Calculated properties

| compound | symmetry | system | theory | remark | result |
|---|---|---|---|---|---|
| free pair of neutral sulfur and thallium atoms | - | lowest state found, positive when the dipole vector (− to +) points toward Tl | scalar-relativistic r2SCAN | - | dipole moment μ at an interatomic distance of 0.3 Å 0.74 D; dipole moment μ at an interatomic distance of 0.35 Å 1.62 D; dipole moment μ at an interatomic distance of 0.4 Å 2.19 D; dipole moment μ at an interatomic distance of 0.45 Å 4.54 D; dipole moment μ at an interatomic distance of 0.5 Å 1.50 D; dipole moment μ at an interatomic distance of 0.6 Å -1.10 D |
| monoclinic ZrO2 | P2_1/c, no. 14 | Al dopant on a Zr site (Al_Zr), net magnetization 1 μB (q = 0), 0 μB (q = -1) | HSE | the same atoms are lower as another defect; from an extrapolated curve; such values missed their lab check | reorganization energy in charge state 0, from the optimized geometry of charge state -1 1.18 eV; HR factor, q = 0, starting at the q = -1 geometry 29 |
| CH3C(CH)CH3 adsorbed on Ru(0001) | - | - | RPBE//rev-vdW-DF2 | the same calculation in rev-vdW-DF2 missed its lab check | ΔE_form (ref. CH4(g) and H2(g)) 3.68 eV |
| reaction Ni(PF3)4(g) + Al(CH3)3(g) + 3/2 H2(g) → NiAl(s) + 4 PF3(g) + 3 CH4(g) | - | - | RPBE//rev-vdW-DF2 | this method missed its lab check, putting depositions too far uphill | ΔE_rxn (electronic) -1.92 eV; thermodynamic driving force as ΔG of reaction at 200 °C, each gas at 1 bar -4.18 eV; thermodynamic driving force as ΔG of reaction at 300 °C, each gas at 1 bar -4.64 eV; thermodynamic driving force as ΔG of reaction at 400 °C, each gas at 1 bar -5.09 eV |
| reaction TaI⁺(g) → Ta⁺(g) + I(g) | - | - | ωB97M-V//ωB97X-D3(BJ) | not checked against measurements; includes a large, rough spin-orbit shift; an atom's spin-orbit lowering may be too small | 0 K dissociation energy 2.94 eV |
| beryllium-doped tetragonal ZrO2 (space group P42/nmc) with Be on 3.12% of its cation sites and compensating vacancies on 1.56% of its O sites | - | zero external stress, random alloy modelled by one Zr31BeO63 SQS | r2SCAN+rVV10 | this method missed its lab check; the cell is held, and may deform if free | ⟨ε^S⟩, static relative permittivity 47.5; smallest principal component of the clamped static dielectric tensor 19.4; ε2^S (static, ε1^S ≤ ε2^S ≤ ε3^S, principal values) 56.6; maximum principal value of the clamped static dielectric tensor (constant strain) 66.4 |
| wurtzite Al0.75Sc0.25N with Zn on 4.17% of the cation sites and O on 4.17% of the anion sites | - | stress-free, one quasi-random Al34Sc12Zn2N46O2 cell | LDA | - | piezoelectrically stiffened longitudinal sound velocity along the c axis 8.95 km/s |
| wz-Al0.75Sc0.25N with a cation-site B concentration of 8.33% | - | (0001) film, +1% biaxial strain, one Al32Sc12B4N48 SQS | GGA-PBEsol | the same calculation in r2SCAN+rVV10 missed its lab check | in-plane optical dielectric constant (perpendicular to c) 5.35; high-frequency relative permittivity ε∞ along c 5.60 |
| bare Cu(111) as against amorphous SiO2 with 4.1 × 10¹⁴ OH/cm² | - | initial uptake of tetrakis(ethylmethylamido)hafnium after the inhibitor (dimethylamino)trimethylsilane (100 Pa; a full layer wherever it stays), p_precursor = 10 Pa | transition-state theory on rev-vdW-DF2//r2SCAN+rVV10 (no better than guessing on published processes) | this method missed its lab check on sticking probabilities; first steps on ideal surfaces, not a film's selectivity; one patch of a glass that a learned potential made; the slab has a lower form; this approach missed its lab check on selectivity; uptake on Cu(111) may be too high; uptake on SiO2 may be too high | log10 uptake rate on Cu(111) minus log10 uptake rate on SiO2 at 150 °C 29.4; log10 uptake rate on Cu(111) minus log10 uptake rate on SiO2 at 250 °C 25.6 |
| alpha-Al2O3 | - | Ru interstitial (Ru_i), spin-polarized, total moment 1 μB at charge state +3 and 0 μB at charge state +2, not the lowest-energy structure but a metastable one at charge state +2 | r²SCAN | such energies were too low in their lab check | vertical emission energy for radiative electron capture at charge state +3 4.42 eV; vertical defect-to-conduction-band transition energy, initial charge +2 6.50 eV; vertical emission energy for recombination of a valence band hole with the defect in charge state +2 0.65 eV; vertical excitation energy from the VBM to the defect level, initial charge state +3 2.73 eV |
| SiN:H (Si-rich, amorphous, H content 13 at.%, model Si52N56H16) | - | reaction Si-N + HF → Si-F + H-N of one molecule with one Si-N bond, with the unreacted molecule adjacent to a single typical 1.75 Å bond, target Si 4-fold coordinated by N, leaving N 3-fold by Si at 118° and 127° to the bond | r2SCAN+rVV10 | the glass is a bond-switching model | internuclear distance r between the attacked silicon and the leaving nitrogen 1.74 angstrom; distance between the attacked Si and the F of the molecule 3.83 angstrom; separation of the migrating hydrogen from the molecule-derived fluorine 0.97 angstrom; distance between the leaving-group nitrogen and the transferring hydrogen 3.46 angstrom |
| amorphous-phase GeS2 | - | reaction Ge-S + H2O → Ge-OH + H-S of one molecule with one Ge-S bond, at one Ge–S–Ge bridge of 100° chosen for a low-energy transition state and product, scissile bond 2.14 Å, 3 S around the attacked Ge, 2 Ge around the leaving S | r2SCAN+rVV10 | barely checked against measurements; a learned potential made the glass; probably about 0.2 eV too low, to judge by coupled cluster on molecules; the attacked bond doesn't fully break | saddle-point energy (isolated molecule + pristine glass taken as zero) -0.19 eV; ΔE‡ relative to the molecule's lowest minimum beside the bond 1.25 eV |